According to PBEsol, a TiO₂/GeO₂ superlattice (rutile phase, (001) stacking) (2 and 1 cation planes in turn, stress-free, space group P21/c, the ideal rutile cell's axes a ≤ b) (remark: the same calculation in r2SCAN+rVV10 missed its lab check; undoped rutile TiO2 comes out much too soft) has a frequency of the a-polarised soft phonon of 124 1/cm, a soft-mode frequency ω_s in the b direction of 124 1/cm, a soft-mode frequency along the c axis of 244 1/cm, a relative contribution of the soft mode to the lattice dielectric constant along a of 0.23, a relative contribution of the soft mode to the lattice dielectric constant along b of 0.18 and a soft-mode share of the c-axis lattice permittivity of 0.60.
At the r²SCAN+rVV10 level, BaTiO₃ perovskite with 2 H_i and 1 V_Ba per 8 f.u. (lowest arrangement found, stress-free, space group P1, pseudocubic axes a ≤ b ≤ c) (remark: this method missed its lab check; the cell is polar, so this may be a frozen ferroelectric's response) shows a frequency of the a-polarised soft phonon of 78 1/cm, a soft-mode frequency ω_s in the b direction of 274 1/cm, a soft-mode frequency along the c axis of 274 1/cm, a relative contribution of the soft mode to the lattice dielectric constant along a of 0.48, a relative contribution of the soft mode to the lattice dielectric constant along b of 0.17 and a soft-mode share of the c-axis lattice permittivity of 0.20.
According to r²SCAN+rVV10, perovskite (SrTiO₃)_8 containing 1 Ti-site Y and 1 O-site F (lowest arrangement found, stress-free, space group P1, pseudocubic axes a ≤ b ≤ c) (remark: this method missed its lab check; the cell is polar, so this may be a frozen ferroelectric's response; omits the quantum motion that keeps real SrTiO3 non-polar) has a frequency of the a-polarised soft phonon of 77 1/cm, a soft-mode frequency ω_s in the b direction of 220 1/cm, a soft-mode frequency along the c axis of 140 1/cm, a relative contribution of the soft mode to the lattice dielectric constant along a of 0.13, a relative contribution of the soft mode to the lattice dielectric constant along b of 0.11 and a soft-mode share of the c-axis lattice permittivity of 0.18.
According to r²SCAN+rVV10, the perovskite phase of SrTiO₃ ((001) film clamped to the lattice of SrIrO3, space group Ima2, pseudocubic axes a ≤ b) (remark: this method missed its lab check; the cell is polar, so this may be a frozen ferroelectric's response; r2SCAN+rVV10 missed a lab check of how strain shifts anatase's soft mode; omits the quantum motion that keeps real SrTiO3 non-polar) has a frequency of the a-polarised soft phonon of 29 1/cm, a soft-mode frequency ω_s in the b direction of 29 1/cm, a soft-mode frequency along the c axis of 55 1/cm, a relative contribution of the soft mode to the lattice dielectric constant along a of 0.37, a relative contribution of the soft mode to the lattice dielectric constant along b of 0.37 and a soft-mode share of the c-axis lattice permittivity of 0.12.
At the r²SCAN+rVV10 level, the 4-formula-unit SrTiO₃ perovskite supercell with 1 Zr substituted for Ti ((001) film clamped to the lattice of SrVO3, space group P4, pseudocubic axes a ≤ b) (remark: this method missed its lab check; for one orientation of the dopants; the cell is polar, so this may be a frozen ferroelectric's response; r2SCAN+rVV10 missed a lab check of how strain shifts anatase's soft mode; omits the quantum motion that keeps real SrTiO3 non-polar) shows a frequency of the a-polarised soft phonon of 150 1/cm, a soft-mode frequency ω_s in the b direction of 150 1/cm, a soft-mode frequency along the c axis of 155 1/cm, a relative contribution of the soft mode to the lattice dielectric constant along a of 0.16, a relative contribution of the soft mode to the lattice dielectric constant along b of 0.16 and a soft-mode share of the c-axis lattice permittivity of 0.42.
According to PBEsol, a perovskite SrTiO₃/LaScO₃ (111) superlattice (3 and 1 cation planes in turn, stress-free, space group P1, pseudocubic axes a ≤ b ≤ c) (remark: the same calculation in r2SCAN+rVV10 missed its lab check; the cell is polar, so this may be a frozen ferroelectric's response; omits the quantum motion that keeps real SrTiO3 non-polar) has a frequency of the a-polarised soft phonon of 144 1/cm, a soft-mode frequency ω_s in the b direction of 141 1/cm, a soft-mode frequency along the c axis of 170 1/cm, a relative contribution of the soft mode to the lattice dielectric constant along a of 0.24, a relative contribution of the soft mode to the lattice dielectric constant along b of 0.11 and a soft-mode share of the c-axis lattice permittivity of 0.16.
At the LDA level, perovskite BaTiO3 with 2 Ga for Ti and 1 O vacancy in 8 formula units (lowest arrangement found, stress-free, space group P4mm, pseudocubic axes a ≤ b ≤ c) (remark: the same calculation in r2SCAN+rVV10 missed its lab check; the cell is polar, so this may be a frozen ferroelectric's response) shows a frequency of the a-polarised soft phonon of 99 1/cm, a soft-mode frequency ω_s in the b direction of 99 1/cm, a soft-mode frequency along the c axis of 162 1/cm, a relative contribution of the soft mode to the lattice dielectric constant along a of 0.75, a relative contribution of the soft mode to the lattice dielectric constant along b of 0.75 and a soft-mode share of the c-axis lattice permittivity of 0.17.
At the LDA level, indium- and tantalum-doped TiO₂ anatase (1 In and 1 Ta in place of titanium in 8 formula units) (lowest arrangement found, stress-free, space group P-42m, the ideal anatase cell's axes a ≤ b) (remark: the same calculation in r2SCAN+rVV10 missed its lab check; functionals disagree on whether it's polar; its symmetry isn't settled) shows a frequency of the a-polarised soft phonon of 77 1/cm, a soft-mode frequency ω_s in the b direction of 77 1/cm, a soft-mode frequency along the c axis of 325 1/cm, a relative contribution of the soft mode to the lattice dielectric constant along a of 0.54, a relative contribution of the soft mode to the lattice dielectric constant along b of 0.54 and a soft-mode share of the c-axis lattice permittivity of 0.41.
According to r²SCAN+rVV10, aluminum- and vanadium-doped TiO₂ anatase (1 Al and 1 V in place of titanium in 16 formula units) (lowest arrangement found, stress-free, space group P1, the ideal anatase cell's axes a ≤ b) (remark: this method missed its lab check; the cell is polar, so this may be a frozen ferroelectric's response) has a frequency of the a-polarised soft phonon of 212 1/cm, a soft-mode frequency ω_s in the b direction of 263 1/cm, a soft-mode frequency along the c axis of 333 1/cm, a relative contribution of the soft mode to the lattice dielectric constant along a of 0.12, a relative contribution of the soft mode to the lattice dielectric constant along b of 0.39 and a soft-mode share of the c-axis lattice permittivity of 0.10.
At the LDA level, perovskite (CaTiO₃)_8 containing 1 Ti-site Sc and 1 O-site F (lowest arrangement found, stress-free, space group P1, pseudocubic axes a ≤ b ≤ c) (remark: the same calculation in r2SCAN+rVV10 missed its lab check; functionals disagree on how polar it is; the cell is polar, so this may be a frozen ferroelectric's response) shows a frequency of the a-polarised soft phonon of 110 1/cm, a soft-mode frequency ω_s in the b direction of 69 1/cm, a soft-mode frequency along the c axis of 69 1/cm, a relative contribution of the soft mode to the lattice dielectric constant along a of 0.16, a relative contribution of the soft mode to the lattice dielectric constant along b of 0.39 and a soft-mode share of the c-axis lattice permittivity of 0.46.
According to LDA, a rutile cell of 8 TiO₂ formula units with 2 Ti replaced with Al and 1 O atom removed (lowest arrangement found, (001) film clamped to the lattice of RuO2, space group Cm, the ideal rutile cell's axes a ≤ b) (remark: the same calculation in r2SCAN+rVV10 missed its lab check; r2SCAN+rVV10 missed a lab check of how strain shifts anatase's soft mode; undoped rutile TiO2 comes out much too soft) has a frequency of the a-polarised soft phonon of 115 1/cm, a soft-mode frequency ω_s in the b direction of 115 1/cm, a soft-mode frequency along the c axis of 152 1/cm, a relative contribution of the soft mode to the lattice dielectric constant along a of 0.12, a relative contribution of the soft mode to the lattice dielectric constant along b of 0.12 and a soft-mode share of the c-axis lattice permittivity of 0.54.
At the PBEsol level, perovskite BaTiO3 with 1 Sc for Ti and 1 Ta for Ti in 8 formula units (lowest arrangement found, stress-free, space group Cm, pseudocubic axes a ≤ b ≤ c) (remark: the same calculation in r2SCAN+rVV10 missed its lab check; the cell is polar, so this may be a frozen ferroelectric's response) shows a frequency of the a-polarised soft phonon of 148 1/cm, a soft-mode frequency ω_s in the b direction of 148 1/cm, a soft-mode frequency along the c axis of 162 1/cm, a relative contribution of the soft mode to the lattice dielectric constant along a of 0.23, a relative contribution of the soft mode to the lattice dielectric constant along b of 0.23 and a soft-mode share of the c-axis lattice permittivity of 0.25.
At the r²SCAN+rVV10 level, anatase TiO2 with 1 Si for Ti in 8 formula units ((001) film at -2% biaxial strain, space group P-42m, the ideal anatase cell's axes a ≤ b) (remark: this method missed its lab check; its symmetry isn't settled; r2SCAN+rVV10 missed a lab check of how strain shifts anatase's soft mode) shows a frequency of the a-polarised soft phonon of 281 1/cm, a soft-mode frequency ω_s in the b direction of 281 1/cm, a soft-mode frequency along the c axis of 361 1/cm, a relative contribution of the soft mode to the lattice dielectric constant along a of 0.23, a relative contribution of the soft mode to the lattice dielectric constant along b of 0.23 and a soft-mode share of the c-axis lattice permittivity of 0.67.
According to r²SCAN+rVV10, Mg/Ta co-substituted rutile TiO₂ (1 Mg and 2 Ta per 16 f.u., each replacing one Ti) (lowest arrangement found, stress-free, space group Cm, the ideal rutile cell's axes a ≤ b) (remark: this method missed its lab check; the rutile cell can't hold a distortion that may lower it; functionals disagree on how polar it is; the cell is polar, so this may be a frozen ferroelectric's response; undoped rutile TiO2 comes out much too soft) has a frequency of the a-polarised soft phonon of 112 1/cm, a soft-mode frequency ω_s in the b direction of 112 1/cm, a soft-mode frequency along the c axis of 46 1/cm, a relative contribution of the soft mode to the lattice dielectric constant along a of 0.12, a relative contribution of the soft mode to the lattice dielectric constant along b of 0.12 and a soft-mode share of the c-axis lattice permittivity of 0.66.
At the LDA level, Sr₂TiO₄ in the Ruddlesden-Popper structure with 2 substitutional Sn on the Ti sublattice per 4-formula-unit cell (lowest arrangement found, stress-free, space group P21/c, the ideal Ruddlesden-Popper cell's axes a ≤ b) (remark: the same calculation in r2SCAN+rVV10 missed its lab check) shows a frequency of the a-polarised soft phonon of 144 1/cm, a soft-mode frequency ω_s in the b direction of 144 1/cm, a soft-mode frequency along the c axis of 199 1/cm, a relative contribution of the soft mode to the lattice dielectric constant along a of 0.19, a relative contribution of the soft mode to the lattice dielectric constant along b of 0.19 and a soft-mode share of the c-axis lattice permittivity of 0.23.
According to r²SCAN+rVV10, anatase TiO2 with 1 Lu for Ti and 1 Ta for Ti in 8 formula units (lowest arrangement found, stress-free, space group P2, the ideal anatase cell's axes a ≤ b) (remark: this method missed its lab check; functionals disagree on whether it's polar; the cell is polar, so this may be a frozen ferroelectric's response; its symmetry isn't settled) has a frequency of the a-polarised soft phonon of 93 1/cm, a soft-mode frequency ω_s in the b direction of 93 1/cm, a soft-mode frequency along the c axis of 93 1/cm, a relative contribution of the soft mode to the lattice dielectric constant along a of 0.16, a relative contribution of the soft mode to the lattice dielectric constant along b of 0.16 and a soft-mode share of the c-axis lattice permittivity of 0.15.
According to PBEsol, anatase TiO2 with 2 Ca for Ti and 2 O vacancies in 8 formula units (lowest arrangement found, stress-free, space group P-1, the ideal anatase cell's axes a ≤ b) (remark: the same calculation in r2SCAN+rVV10 missed its lab check; the anatase cell is probably only metastable; the anatase cell is partly reconstructed) has a frequency of the a-polarised soft phonon of 257 1/cm, a soft-mode frequency ω_s in the b direction of 203 1/cm, a soft-mode frequency along the c axis of 299 1/cm, a relative contribution of the soft mode to the lattice dielectric constant along a of 0.10, a relative contribution of the soft mode to the lattice dielectric constant along b of 0.13 and a soft-mode share of the c-axis lattice permittivity of 0.11.
At the LDA level, the 8-formula-unit SrTiO₃ perovskite supercell with 7 Zr substituted for Ti (one quasi-random cell, stress-free, space group P-1, pseudocubic axes a ≤ b ≤ c) (remark: the same calculation in r2SCAN+rVV10 missed its lab check; omits the quantum motion that keeps real SrTiO3 non-polar) shows a frequency of the a-polarised soft phonon of 91 1/cm, a soft-mode frequency ω_s in the b direction of 91 1/cm, a soft-mode frequency along the c axis of 96 1/cm, a relative contribution of the soft mode to the lattice dielectric constant along a of 0.14, a relative contribution of the soft mode to the lattice dielectric constant along b of 0.25 and a soft-mode share of the c-axis lattice permittivity of 0.17.
At the PBEsol level, gallium- and tantalum-doped TiO₂ anatase (3 Ga and 3 Ta in place of titanium in 8 formula units) (one quasi-random cell, stress-free, space group P1, the ideal anatase cell's axes a ≤ b) (remark: the same calculation in r2SCAN+rVV10 missed its lab check) shows a frequency of the a-polarised soft phonon of 489 1/cm, a soft-mode frequency ω_s in the b direction of 225 1/cm, a soft-mode frequency along the c axis of 428 1/cm, a relative contribution of the soft mode to the lattice dielectric constant along a of 0.16, a relative contribution of the soft mode to the lattice dielectric constant along b of 0.11 and a soft-mode share of the c-axis lattice permittivity of 0.10.
According to LDA, the perovskite phase of KNbO₃ ((001) film at +2% biaxial strain, space group Amm2, pseudocubic axes a ≤ b) (remark: the same calculation in r2SCAN+rVV10 missed its lab check; the cell is polar, so this may be a frozen ferroelectric's response; r2SCAN+rVV10 missed a lab check of how strain shifts anatase's soft mode) has a frequency of the a-polarised soft phonon of 232 1/cm, a soft-mode frequency ω_s in the b direction of 232 1/cm, a soft-mode frequency along the c axis of 167 1/cm, a relative contribution of the soft mode to the lattice dielectric constant along a of 0.16, a relative contribution of the soft mode to the lattice dielectric constant along b of 0.16 and a soft-mode share of the c-axis lattice permittivity of 0.43.
At the r²SCAN+rVV10 level, TiO₂ in the rutile structure ((110) film at -2% biaxial strain, space group Imma, the ideal rutile cell's axes a ≤ b) (remark: this method missed its lab check; r2SCAN+rVV10 missed a lab check of how strain shifts anatase's soft mode; undoped rutile TiO2 comes out much too soft) shows a frequency of the a-polarised soft phonon of 108 1/cm, a soft-mode frequency ω_s in the b direction of 108 1/cm, a soft-mode frequency along the c axis of 109 1/cm, a relative contribution of the soft mode to the lattice dielectric constant along a of 0.26, a relative contribution of the soft mode to the lattice dielectric constant along b of 0.26 and a soft-mode share of the c-axis lattice permittivity of 0.39.
According to LDA, the Ruddlesden-Popper form of Ca₂TiO₄ ((001) film at 0% biaxial strain, space group Pbca, the ideal Ruddlesden-Popper cell's axes a ≤ b) (remark: the same calculation in r2SCAN+rVV10 missed its lab check; r2SCAN+rVV10 missed a lab check of how strain shifts anatase's soft mode) has a frequency of the a-polarised soft phonon of 125 1/cm, a soft-mode frequency ω_s in the b direction of 125 1/cm, a soft-mode frequency along the c axis of 272 1/cm, a relative contribution of the soft mode to the lattice dielectric constant along a of 0.25, a relative contribution of the soft mode to the lattice dielectric constant along b of 0.25 and a soft-mode share of the c-axis lattice permittivity of 0.13.
According to r²SCAN+rVV10, dysprosium-doped TiO₂ anatase with interstitial hydrogen (1 Dy in place of Ti and 1 H_int in 8 formula units) (lowest arrangement found, stress-free, space group P1, the ideal anatase cell's axes a ≤ b) (remark: this method missed its lab check; the cell is polar, so this may be a frozen ferroelectric's response) has a frequency of the a-polarised soft phonon of 261 1/cm, a soft-mode frequency ω_s in the b direction of 55 1/cm, a soft-mode frequency along the c axis of 351 1/cm, a relative contribution of the soft mode to the lattice dielectric constant along a of 0.12, a relative contribution of the soft mode to the lattice dielectric constant along b of 0.23 and a soft-mode share of the c-axis lattice permittivity of 0.42.
According to r²SCAN+rVV10, rock-salt MgO with 4 Be for Mg in 16 formula units (one quasi-random cell, (111) film at 0% biaxial strain, space group P1, pseudocubic axes a ≤ b ≤ c) (remark: this method missed its lab check; for one orientation of the dopants; r2SCAN+rVV10 missed a lab check of how strain shifts anatase's soft mode) has a frequency of the a-polarised soft phonon of 393 1/cm, a soft-mode frequency ω_s in the b direction of 393 1/cm, a soft-mode frequency along the c axis of 400 1/cm, a relative contribution of the soft mode to the lattice dielectric constant along a of 0.13, a relative contribution of the soft mode to the lattice dielectric constant along b of 0.09 and a soft-mode share of the c-axis lattice permittivity of 0.07.
At the PBEsol level, an anatase TiO₂ supercell of 16 formula units containing 3 substitutional Sc (Ti site) and 1 interstitial Sc (lowest arrangement found, stress-free, space group P1, the ideal anatase cell's axes a ≤ b) (remark: the same calculation in r2SCAN+rVV10 missed its lab check; the cell is polar, so this may be a frozen ferroelectric's response) shows a frequency of the a-polarised soft phonon of 108 1/cm, a soft-mode frequency ω_s in the b direction of 121 1/cm, a soft-mode frequency along the c axis of 318 1/cm, a relative contribution of the soft mode to the lattice dielectric constant along a of 0.22, a relative contribution of the soft mode to the lattice dielectric constant along b of 0.22 and a soft-mode share of the c-axis lattice permittivity of 0.16.
According to LDA, a perovskite SrTiO₃/SrHfO₃ (111) superlattice (1 and 1 cation planes in turn, stress-free, space group P21/c, pseudocubic axes a ≤ b ≤ c) (remark: the same calculation in r2SCAN+rVV10 missed its lab check; omits the quantum motion that keeps real SrTiO3 non-polar) has a frequency of the a-polarised soft phonon of 140 1/cm, a soft-mode frequency ω_s in the b direction of 125 1/cm, a soft-mode frequency along the c axis of 125 1/cm, a relative contribution of the soft mode to the lattice dielectric constant along a of 0.24, a relative contribution of the soft mode to the lattice dielectric constant along b of 0.10 and a soft-mode share of the c-axis lattice permittivity of 0.10.
According to r²SCAN+rVV10, a TiO₂/SiO₂ superlattice (rutile phase, (001) stacking) (1 and 3 cation planes in turn, stress-free, space group Cmmm, the ideal rutile cell's axes a ≤ b) (remark: this method missed its lab check; undoped rutile TiO2 comes out much too soft) has a frequency of the a-polarised soft phonon of 156 1/cm, a soft-mode frequency ω_s in the b direction of 156 1/cm, a soft-mode frequency along the c axis of 304 1/cm, a relative contribution of the soft mode to the lattice dielectric constant along a of 0.40, a relative contribution of the soft mode to the lattice dielectric constant along b of 0.40 and a soft-mode share of the c-axis lattice permittivity of 0.12.
At the LDA level, Sc/Ta co-substituted rutile TiO₂ (2 Sc and 2 Ta per 8 f.u., each replacing one Ti) (lowest arrangement found, stress-free, space group Imma, the ideal rutile cell's axes a ≤ b) (remark: the same calculation in r2SCAN+rVV10 missed its lab check; functionals disagree on whether it's polar; undoped rutile TiO2 comes out much too soft) shows a frequency of the a-polarised soft phonon of 209 1/cm, a soft-mode frequency ω_s in the b direction of 209 1/cm, a soft-mode frequency along the c axis of 53 1/cm, a relative contribution of the soft mode to the lattice dielectric constant along a of 0.24, a relative contribution of the soft mode to the lattice dielectric constant along b of 0.24 and a soft-mode share of the c-axis lattice permittivity of 0.90.
At the LDA level, bismuth-doped TiO₂ anatase with interstitial hydrogen (1 Bi in place of Ti and 1 H_int in 8 formula units) (lowest arrangement found, stress-free, space group P1, the ideal anatase cell's axes a ≤ b) (remark: the same calculation in r2SCAN+rVV10 missed its lab check; the cell is polar, so this may be a frozen ferroelectric's response) shows a frequency of the a-polarised soft phonon of 124 1/cm, a soft-mode frequency ω_s in the b direction of 218 1/cm, a soft-mode frequency along the c axis of 322 1/cm, a relative contribution of the soft mode to the lattice dielectric constant along a of 0.15, a relative contribution of the soft mode to the lattice dielectric constant along b of 0.11 and a soft-mode share of the c-axis lattice permittivity of 0.16.
At the r²SCAN+rVV10 level, a rutile cell of 8 TiO₂ formula units with 2 Ti replaced with Y and 1 O atom removed (lowest arrangement found, stress-free, space group Imm2, the ideal rutile cell's axes a ≤ b) (remark: this method missed its lab check; undoped rutile TiO2 comes out much too soft) shows a frequency of the a-polarised soft phonon of 251 1/cm, a soft-mode frequency ω_s in the b direction of 251 1/cm, a soft-mode frequency along the c axis of 123 1/cm, a relative contribution of the soft mode to the lattice dielectric constant along a of 0.29, a relative contribution of the soft mode to the lattice dielectric constant along b of 0.29 and a soft-mode share of the c-axis lattice permittivity of 0.27.
According to PBEsol, a (100) superlattice of rutile TiO2 and SiO2 (3 and 1 cation planes in turn, stress-free, space group P2/m, the ideal rutile cell's axes) (remark: the same calculation in r2SCAN+rVV10 missed its lab check; undoped rutile TiO2 comes out much too soft) has a frequency of the a-polarised soft phonon of 183 1/cm, a soft-mode frequency ω_s in the b direction of 183 1/cm, a soft-mode frequency along the c axis of 91 1/cm, a relative contribution of the soft mode to the lattice dielectric constant along a of 0.33, a relative contribution of the soft mode to the lattice dielectric constant along b of 0.65 and a soft-mode share of the c-axis lattice permittivity of 0.31.
According to r²SCAN+rVV10, perovskite SrZrO3 ((110) film at 0% biaxial strain, space group P-1, pseudocubic axes a ≤ b) (remark: this method missed its lab check; r2SCAN+rVV10 missed a lab check of how strain shifts anatase's soft mode) has a frequency of the a-polarised soft phonon of 116 1/cm, a soft-mode frequency ω_s in the b direction of 146 1/cm, a soft-mode frequency along the c axis of 146 1/cm, a relative contribution of the soft mode to the lattice dielectric constant along a of 0.28, a relative contribution of the soft mode to the lattice dielectric constant along b of 0.14 and a soft-mode share of the c-axis lattice permittivity of 0.16.